Calculated properties

Calculations on the 2D heterostructure MoSSe/platinum diselenide with r²SCAN+rVV10 with HSE06 band edges yield a conduction band offset E$_c$(top layer) − E$_c$(bottom layer) of 0.409 eV.

With r²SCAN with hybrid band edges, we obtain for the a-B$_{0.6}$Al$_{0.4}$O$_{1.5}$–SiGe interface (remark: a learned potential made the glass; this method failed its lab check) a conduction band offset E$_c$(insulator) − E$_c$(semiconductor) of 3.58 eV and a valence band offset E$_v$(semiconductor) − E$_v$(insulator) of 4.359 eV.